{"formula": "trigonal hafnium titanium selenide (HfTi2Se6)", "sg": "P-31m, no. 162", "xc": "r2SCAN+rVV10", "electronic DOS in a window of about ±0.4 eV centered on the Fermi energy [states/eV per atom]": 0.250}
{"formula": "monoclinic barium thallium indium antimonide (Ba2TlInSb2)", "sg": "Cm, no. 8", "xc": "rev-vdW-DF2", "average volume per atom [Å³/atom]": 39.2}
{"formula": "Hf4S3Se2Te3", "sg": "P3m1", "xc": "r2SCAN+rVV10", "heat of formation [eV atom⁻¹]": -1.23}
{"formula": "orthorhombic Ba6ZrSe5S3", "sg": "Fmm2, no. 42", "xc": "r2SCAN", "average volume per atom [Å³/atom]": 35.7}